Calculated properties

β-tridymite SiO2 (P63/mmc) (+2.4% biaxial strain in the (0001) plane, other dimensions held) was studied in non-SCC DFTB (tight binding), where its energy relative to the unstrained cell equals 21.19 meV/atom and its mean in-plane stress, positive in tension equals 8.326 GPa.
FeCuBaYO5 (P4mm) ((001) in-plane biaxial strain of +1.2%) was studied in CHGNet 0.3.0 (machine-learned potential), where its energy relative to the unstrained cell equals 3.014 meV/atom and its mean in-plane stress, positive in tension equals 2.928 GPa.
ordered GaAl0.5In0.5O3 (R3) ((0001) in-plane biaxial strain of -1%) was studied in PET-OMat-S (machine-learned potential), where its energy relative to the unstrained cell equals 2.806 meV/atom and its mean in-plane stress, positive in tension equals -4.361 GPa.
Within TPSS, alpha-tantalum ((110) in-plane biaxial strain of +3%) (remark: doubtful) is found to have an energy relative to the unstrained cell of 27.35 meV/atom.
Within PET-OMAD-S (machine-learned potential), ordered In0.25Ga0.375Al0.375N (Pm) (under biaxial strain of -1.5% in the (001) plane, other dimensions fixed) is found to have an energy relative to the unstrained cell of 7.038 meV/atom and a mean in-plane stress, positive in tension of -6.486 GPa.
ordered InP0.6Sb0.4 (Cm) ((001) in-plane biaxial strain of +1.2%) was studied in r²SCAN+rVV10, where its energy relative to the unstrained cell equals 2.319 meV/atom and its mean in-plane stress, positive in tension equals 1.090 GPa.
Within PET-OMat-S+D3(BJ) (machine-learned potential), monoclinic aluminum niobate (under uniaxial strain of +0.5% in the [100] direction) is found to have an energy relative to the unstrained cell of 0.210 meV/atom and a uniaxial stress, positive in tension of 1.116 GPa.
Within GFN1-xTB (tight binding), a 2D sheet of ordered W0.5Mo0.5S2 (-0.5% in-plane biaxial strain) is found to have an energy relative to the unstrained cell of 0.584 meV/atom and a mean in-plane stress, positive in tension of -0.631 N/m.
ordered Sr0.5Ca0.5O (P-6m2) (under uniaxial strain of +1% in the [1-100] direction) was studied in PET-OMAD-S+D3(BJ) (machine-learned potential), where its energy relative to the unstrained cell equals 0.658 meV/atom and its uniaxial stress, positive in tension equals 1.497 GPa.
Within PET-OMat-S (machine-learned potential), a 2D sheet of SnVTiS6 (+2% in-plane biaxial strain) is found to have an energy relative to the unstrained cell of 6.494 meV/atom and a mean in-plane stress, positive in tension of 1.405 N/m.
WHfLi2O6 (C2) (under uniaxial strain of +0.8% in the [001] direction) was studied in CHGNet 0.3.0 (machine-learned potential), where its energy relative to the unstrained cell equals 0.191 meV/atom and its uniaxial stress, positive in tension equals 0.610 GPa.
Within PET-OMAD-S (machine-learned potential), PtNa2H4 (I4/mmm) ((100) in-plane biaxial strain of -1.5%) is found to have an energy relative to the unstrained cell of 0.937 meV/atom and a mean in-plane stress, positive in tension of -0.816 GPa.
ordered InTe0.375Se0.375S0.25 (P3m1) (+3.6% shear, axes [11-20] and [0001]) was studied in PBE+D3(BJ), where its energy relative to the unstrained cell equals 1.115 meV/atom and its shear stress equals 0.309 GPa.
Within WC, niobium dioxide (C2/m) ((001) in-plane biaxial strain of +1.5%) is found to have an energy relative to the unstrained cell of 7.753 meV/atom and a mean in-plane stress, positive in tension of 6.089 GPa.
SnVSe4 (P2/m) (under uniaxial strain of -3% in the [010] direction) was studied in rVV10 (remark: doubtful), where its energy relative to the unstrained cell equals 3.963 meV/atom.
ordered Ge0.5Si0.5O2 (C2221) (under uniaxial strain of +2% in the [001] direction) was studied in PET-OMat-S (machine-learned potential), where its energy relative to the unstrained cell equals 0.753 meV/atom and its uniaxial stress, positive in tension equals 0.829 GPa.